Calculated properties

Crystal & Space group & System & Theory & Remark & Surface energy γ [J m⁻²] \\
\hline
chalcopyrite ZnSnAs2 & I-42d & (110) surface, 6.2 Å film & WC & doubtful: it includes the strain energy of another functional's geometry & 0.67 \\